{"formula": "low-cristobalite SiO2 (101) facet terminated by single silanols at 4.9/nm²", "case": "intact adsorbed (2,4-dimethylpentadienyl)(ethylcyclopentadienyl)ruthenium, coverage = 0.61/nm2", "xc": "r2SCAN on r2SCAN+rVV10 geometries", "change in vacuum level on adsorption (after minus before) [eV]": -0.73}